r²SCAN predicts that Ca₄PI₅ (C2/m) (remark: doubtful) has a mean electron mass of 0.65 m_e.